{"formula": "scandium oxysulfide", "sg": "#164", "case": "on the lattice of Sc2O2Se", "xc": "r²SCAN", "theoretical bandgap energy [eV]": 2.12}
{"formula": "GaTi3B", "sg": "#63", "xc": "DFT-LDA", "electronic DOS in a window of about ±0.4 eV centered on the Fermi energy [states/eV per atom]": 0.841}